HfZrSi$_{2}$As$_{2}$ (P4mm) by DFT (r2SCAN) => formation energy -0.79 eV per atom
PbMg$_{5}$S$_{6}$ (lead magnesium sulfide) (P3m1) by DFT (LDA) (remark: doubtful: it includes the strain energy of another functional's geometry) => formation energy -1.23 eV per atom
Mo$_{3}$VSe$_{4}$Te$_{4}$ (Pm) by DFT (r2SCAN) (remark: doubtful: it includes the strain energy of another functional's geometry) => formation energy -0.51 eV per atom
TaPtSi (P-62m) by BLYP => formation energy -0.47 eV per atom